DFT results

| compound | symmetry | system | functional | remark | ideal shear strength (first peak of the true stress) [GPa] | engineering shear strain at the peak stress [%] | change in the ideal shear strength from the pure host's [%] |
|---|---|---|---|---|---|---|---|
| Ge | Fd3̄m, no. 227 | ordered alloy with gallium at a site fraction x = 1/16 on the germanium sublattice, cell formula Ge₁₅Ga, SG F4̄3m, charge 0, shear plane (111), shear direction [112̄], other σ_ij = 0 | r²SCAN | not checked against measurements; earlier instabilities weren't tested | 6.20 | 28 | 0.1 |